Calculated properties

[phonons alone in r2SCAN, at 300 K] MgTi4N4 [I4/mmm], spin-orbit: if heavy: resistivity due to phonon scattering at 300 K, calculated with the r2SCAN functional and any correction for spin-orbit interaction = 27.29 μΩ·cm, electron mean free path λ at 300 K (r2SCAN, with any SOC correction) = 3.7 nm
[phonons alone in r2SCAN, at 300 K] Sr6Y2ZrN6 [P-31m], spin-orbit: if heavy: resistivity due to phonon scattering at 300 K, calculated with the r2SCAN functional and any correction for spin-orbit interaction = 33.90 μΩ·cm, electron mean free path λ at 300 K (r2SCAN, with any SOC correction) = 13.5 nm
[the Boltzmann equation for a metal (on r2SCAN's electron-phonon coupling, with PBEsol's spin-orbit correction)] CsTi4Ge2Si2Te4 [Cmm2], spin-orbit: if heavy: resistivity due to phonon scattering at 300 K, calculated with the r2SCAN functional and any correction for spin-orbit interaction = 28.33 μΩ·cm, ρph(300 K) along the most conductive axis = 18.76 μΩ·cm, ρ_max/ρ_min over crystal directions = 126.73, electron mean free path λ at 300 K (r2SCAN, with any SOC correction) = 11.3 nm, electron transport relaxation time τtr at 300 K (Drude model, r2SCAN, incl. any SOC correction) = 25.5 fs, r2SCAN square-wire resistivity ρ (w = 8 nm, T = 300 K, any SOC correction included) = 29.9 μΩ·cm
[phonons alone in r2SCAN, at 300 K] SrCoSi3 [I4mm], spin-orbit: if heavy: resistivity due to phonon scattering at 300 K, calculated with the r2SCAN functional and any correction for spin-orbit interaction = 28.74 μΩ·cm, electron mean free path λ at 300 K (r2SCAN, with any SOC correction) = 6.5 nm
[phonons alone in r2SCAN, at 300 K] Ni3InGe2 [P6/mmm], spin-orbit: if heavy: resistivity due to phonon scattering at 300 K, calculated with the r2SCAN functional and any correction for spin-orbit interaction = 12.91 μΩ·cm, electron mean free path λ at 300 K (r2SCAN, with any SOC correction) = 12.4 nm
[phonons alone in r2SCAN, at 300 K] Na3Sc2Se3 [R-3m], spin-orbit: if heavy: resistivity due to phonon scattering at 300 K, calculated with the r2SCAN functional and any correction for spin-orbit interaction = 24.94 μΩ·cm, electron mean free path λ at 300 K (r2SCAN, with any SOC correction) = 14.4 nm
[phonons alone in r2SCAN, at 300 K] BaLa2Si2S2 [R-3m], spin-orbit: if heavy: resistivity due to phonon scattering at 300 K, calculated with the r2SCAN functional and any correction for spin-orbit interaction = 39.03 μΩ·cm, electron mean free path λ at 300 K (r2SCAN, with any SOC correction) = 7.9 nm
[phonons alone in r2SCAN, at 300 K] Zr2CdC [R-3m], spin-orbit: if heavy: resistivity due to phonon scattering at 300 K, calculated with the r2SCAN functional and any correction for spin-orbit interaction = 34.07 μΩ·cm, electron mean free path λ at 300 K (r2SCAN, with any SOC correction) = 6.8 nm